Simulation summary

| Crystal | Space group | System | Functional | Formation energy with Fermi level in mid gap [eV] |
|---|---|---|---|---|
| open-framework Si (Si24) | - | $\mathrm{N_{Si}}$, site 8f at 0 0.03 0.09, in the growth that favours it most | r²SCAN with HSE06 band edges | 3.56 |
| Mg$_{2}$BrCl$_{3}$ | R-3m | $\mathrm{Al_{Mg}}$, site 9e at 0.5 0 0, in the growth that favours it most | r²SCAN+rVV10 with HSE06 band edges | 0.22 |